Fe7RhN2 (Fm-3m) by r²SCAN -> ⟨q_Bader⟩(Fe) 0.55 e, ⟨q_Bader⟩(Rh) -0.80 e, ⟨q_Bader⟩(N) -1.54 e
C20H10O18Sm2 (P-1) by r2SCAN+rVV10 -> ⟨q_Bader⟩(Sm) 2.35 e, ⟨q_Bader⟩(H) 0.43 e, ⟨q_Bader⟩(C) 0.69 e, ⟨q_Bader⟩(O) -1.27 e
Cu2ZnO4 (Fd-3m) by r²SCAN -> ⟨q_Bader⟩(Cu) 1.46 e, ⟨q_Bader⟩(Zn) 1.36 e, ⟨q_Bader⟩(O) -1.07 e
Ca5Au2Bi (I4/mcm) by r²SCAN -> ⟨q_Bader⟩(Ca) 1.30 e, ⟨q_Bader⟩(Au) -2.08 e, ⟨q_Bader⟩(Bi) -2.32 e